Calculated properties

At the r2SCAN+rVV10 level, P63/mmc C(0001) on P63/mmc CuS(0001) shows a shortest distance across of 3.01 Å.
According to r2SCAN+rVV10, Fm-3m Au(100) on Pnma BaCO3(101), fit 2 has a shortest distance across of 2.36 Å and an interface dipole of 1.36 eV.